clean (111) surface of aluminum, W atom (bonded to 5 Cl, and to 4 Al of the surface) of intact adsorbed WCl5, adsorbed at a surface density of 0.91 × 10¹⁴ per cm²
functional: r²SCAN+rVV10
remark: may be in another magnetic state
W-Cl bond length (min): 2.36 Å
maximum W–Cl bond length: 2.59 Å
minimum adsorbate–substrate bond length d(W–Al): 2.59 Å
maximum bond length r_max(W–Al_surf): 3.08 Å
height along the surface normal, measured from the adsorbate-free slab's topmost heavy atom: 2.3 Å